Within PBE, Tb$_3$Al in Pm-3m, no. 221 (uniaxially strained by -1% along [111]) is found to have a volume of 26.4 Å³/atom.
alpha-GaPO$_4$ in P3$_1$21, no. 152 was studied in GLLB-SC (remark: doubtful), where its hole effective mass m$_h$* harmonically averaged over directions equals 3.584 mₑ.